## hexagonal lutetium monotelluride (space group P-6m2), in the HfTe lattice
r²SCAN results
mean nearest-neighbor separation: 2.897 Å
mean bond length between the Lu site and its 6 nearest neighbours: 2.897 Å

## monoclinic Ba2MgAgAl4 (space group C2/m), ε = +1.6% along [010], all other strain components zero
r²SCAN results
mean nearest-neighbor separation: 2.926 Å

## trigonal Pt3S2Se2Te2 (space group P3m1), ε = +3% along [11-20], all other strain components zero
r2SCAN+rVV10 results
mean nearest-neighbor separation: 2.528 Å
shortest bond length from Te to its first coordination sphere: 2.614 Å
maximum first-shell bond length around tellurium: 2.645 Å

## rhombohedral W2CoCuAl4 (space group R-3m), in the Ti2CoCuAl4 lattice
r²SCAN results
mean nearest-neighbor separation: 2.524 Å
mean bond length between the W site and its 14 nearest neighbours: 2.816 Å